reaction Al(Me-amd)(CH3)* → Al(Me-amd)* + CH3* on Ru(0001), Me-amd: N,N'-dimethylacetamidinate by rev-vdW-DF2 (remark: this method missed its lab check; no saddle, as the path falls straight to the products) => activation energy along the proposed path, from the adsorbed reactant 0.45 eV
the reaction Si3H8* → SiH3SiH2SiH2* + H* on Si-terminated MnP-type RhSi(011) (axes b < a < c) by rev-vdW-DF2 (remark: this method missed its lab check; it probably has a faster way to split; no saddle, as the path falls straight to the products) => activation energy along the proposed path, from the adsorbed reactant 0.08 eV, E_max of the proposed path vs. gas-phase reactant -1.04 eV
reaction AlCpCl2* → AlCl2* + (Cp)* on Al/Sc-terminated Al3Sc(111) by RPBE//rev-vdW-DF2 (remark: the surface itself rearranges; no saddle, as the path falls straight to the products; the top lies below the separated reactants or products) => activation energy along the proposed path, from the adsorbed reactant -0.08 eV, E_max of the proposed path vs. gas-phase reactant -0.64 eV
formation of adsorbed EtCp and SiH from adsorbed cyclo[C(CH₂CH₃)(SiH)CHCHCHCH] on silicon-terminated IrSi(011) (axis convention b < a < c) by rev-vdW-DF2 (remark: this method missed its lab check; no saddle, as the path falls straight to the products) => activation energy along the proposed path, from the adsorbed reactant 0.49 eV
*CH₃C(O)NCH → *CH₃C(O)NC + *H over Ir(111) by optB88-vdW//rev-vdW-DF2 (remark: the same calculation in rev-vdW-DF2 missed its lab check; no saddle, as the path falls straight to the products) => activation energy along the proposed path, from the adsorbed reactant 0.54 eV
the reaction Al(CH3CH(CH2)CH3)(Cp)* → Al(CH3CH(CH2)CH3)* + (Cp)* on Al-terminated θ-CuAl2(001) by optB88-vdW//rev-vdW-DF2 (remark: the same calculation in rev-vdW-DF2 missed its lab check; a bond is so stretched that an adsorbate may be little more than its pieces; the path may not begin at the reactant's pose; no saddle was found on the path) => activation energy along the proposed path, from the adsorbed reactant 0.00 eV
SiHOC(CH₃)(CHC(CH₃)(O))* → SiH* + acac* on Mo(111), acac: acetylacetonate by RPBE//rev-vdW-DF2 (remark: the barrier may be far too high, as the path may not begin at the reactant's lowest pose; no saddle, as the path falls straight to the products) => activation energy along the proposed path, from the adsorbed reactant 0.35 eV
the reaction Co(CO)4* → Co(CO)3* + CO* on Al/Co-terminated CoAl(110) by rev-vdW-DF2 (remark: this method missed its lab check; it probably has a faster way to split; no saddle, as the path falls straight to the products) => activation energy along the proposed path, from the adsorbed reactant 0.10 eV, E_max of the proposed path vs. gas-phase reactant -3.80 eV
SiH₃OC(CH₃)(CHC(CH₃)(O))* → SiH₃* + acac* on Rh(111), acac: acetylacetonate by optB88-vdW//rev-vdW-DF2 (remark: the same calculation in rev-vdW-DF2 missed its lab check; a lower, chelated state may have been missed; the barrier may be far too high, as the path may not begin at the reactant's lowest pose; it probably has a faster way to split; no saddle was found on the path; a reactant or product has no intact minimum; further bonds break past the saddle) => activation energy along the proposed path, from the adsorbed reactant 0.82 eV
Ru(CH₃)Cl(CO)₃* → RuCl(CO)₃* + CH₃* on Al-terminated RuAl(100) by optB88-vdW//rev-vdW-DF2 (remark: the same calculation in rev-vdW-DF2 missed its lab check; no saddle, as the path falls straight to the products) => activation energy along the proposed path, from the adsorbed reactant 0.29 eV
scission of surface-bound Ir(CH₂CHCH₂)₂ into surface-bound Ir(CH₂CHCH₂) and CH₂CHCH₂ on the Al/Ir termination of IrAl(110) by rev-vdW-DF2 (remark: this method missed its lab check; a bond is so stretched that an adsorbate may be little more than its pieces; no saddle, and the path may rise further) => activation energy along the proposed path, from the adsorbed reactant 0.40 eV
the reaction MoOBr2* → MoOBr* + Br* on Si-terminated tetragonal MoSi2(112) by rev-vdW-DF2 (remark: this method missed its lab check; no saddle, as the path falls straight to the products; the top lies below the separated reactants or products) => activation energy along the proposed path, from the adsorbed reactant -0.06 eV
reaction Al(C2H5)(Cp)* → Al(Cp)* + C2H5* on Al-terminated Al3Ta(110) by optB88-vdW//rev-vdW-DF2 (remark: the same calculation in rev-vdW-DF2 missed its lab check; no saddle was found on the path) => activation energy along the proposed path, from the adsorbed reactant 0.18 eV
reaction Ni(tmeda)Cl* → Ni(tmeda)* + Cl* on Al/Ni-terminated NiAl(110), tmeda: tetramethylethylenediamine by rev-vdW-DF2 (remark: this method missed its lab check; no saddle, as the path falls straight to the products) => activation energy along the proposed path, from the adsorbed reactant 0.16 eV
surface reaction Mo(NH)F₂(ads) → Mo(HF)NF(ads) on Mo/N-terminated β-Mo₂N(001) by RPBE//rev-vdW-DF2 (remark: no saddle, and the path may rise further; the top lies below the separated reactants or products) => activation energy along the proposed path, from the adsorbed reactant 1.51 eV
reaction W(C6H6)2* → W(cyclo[CCHCHCHCHCH])(C6H6)* + H* on Si-terminated tetragonal WSi2(112) by r2SCAN+rVV10//rev-vdW-DF2 (remark: the same calculation in rev-vdW-DF2 missed its lab check; the barrier may be too low, as DFT didn't follow the whole path; the barrier may be far too high, as the path may not begin at the reactant's lowest pose; no saddle, as the path falls straight to the products) => activation energy along the proposed path, from the adsorbed reactant 0.34 eV, E_max of the proposed path vs. gas-phase reactant -1.08 eV
reaction Ti(CH3CH(CH3)O)3(NH2)* → Ti(CH3CH(CH3)OH)(CH3CH(CH3)O)2(NH)* on N/Ti-terminated TiN(100) by optB88-vdW//rev-vdW-DF2 (remark: the same calculation in rev-vdW-DF2 missed its lab check; no saddle, and the path may rise further) => activation energy along the proposed path, from the adsorbed reactant 1.69 eV
reaction Ti(N(CH3)2)3(Cp)* → Ti(cyclo[CCHCHCHCH])(N(CH3)2)3* + H* on Si-terminated C54-TiSi2(111) by r2SCAN+rVV10//rev-vdW-DF2 (remark: the same calculation in rev-vdW-DF2 missed its lab check; the surface itself rearranges; no saddle, as the path falls straight to the products) => activation energy along the proposed path, from the adsorbed reactant 1.15 eV, E_max of the proposed path vs. gas-phase reactant -0.21 eV
SiClI₂* ⟶ SiClI* + I* at the Ni-terminated (100) facet of δ-phase Ni₂Si (lattice constants b < a < c) by RPBE//rev-vdW-DF2 (remark: a bond is so stretched that an adsorbate may be little more than its pieces; the path may not begin at the reactant's pose; no saddle was found on the path; the top lies below the separated reactants or products) => activation energy along the proposed path, from the adsorbed reactant -0.02 eV
SiClI₃* → SiI₃* + Cl* on Si-terminated TiSi(210) (b < c < a) by optB88-vdW//rev-vdW-DF2 (remark: the same calculation in rev-vdW-DF2 missed its lab check; an adsorbate has partly split; an earlier saddle may be higher; it probably has a faster way to split; no saddle was found on the path) => activation energy along the proposed path, from the adsorbed reactant 0.09 eV
Al(CH₃CH(CH₂)CH₃)3I* decomposition to Al(CH₃CH(CH₂)CH₃)3* + I* on the Al termination of Al₃Ti(110) by rev-vdW-DF2 (remark: this method missed its lab check; no saddle was found on the path) => activation energy along the proposed path, from the adsorbed reactant 0.24 eV
reaction SiN(C(CH3)(NCH(CH3)2))(CH(CH3)2)* → iPr-amd* + Si* on Co/Si-terminated CoSi(100), iPr-amd: N,N'-diisopropylacetamidinate by RPBE//rev-vdW-DF2 (remark: no saddle, as the path falls straight to the products) => activation energy along the proposed path, from the adsorbed reactant 0.51 eV
Co(PF₃)₃* → Co(PF₃)₂* + PF₃* on Si-terminated CoSi₂(111) by rev-vdW-DF2 (remark: this method missed its lab check; no saddle, as the path falls straight to the products) => activation energy along the proposed path, from the adsorbed reactant 0.26 eV
splitting of chemisorbed NbF₃ into adsorbed NbF₂ and a fluorine adatom on Si-terminated NbSi₂(101̄2) by r2SCAN+rVV10//rev-vdW-DF2 (remark: the same calculation in rev-vdW-DF2 missed its lab check; the surface itself rearranges; no saddle, as the path falls straight to the products) => activation energy along the proposed path, from the adsorbed reactant 0.22 eV
the reaction Rh(CH3C(CH2)CH3)(PF3)2* → Rh(PF3)2* + CH3C(CH2)CH3* on Al/Rh-terminated RhAl(110) by RPBE//rev-vdW-DF2 (remark: a bond is so stretched that an adsorbate may be little more than its pieces; no saddle was found on the path) => activation energy along the proposed path, from the adsorbed reactant 0.00 eV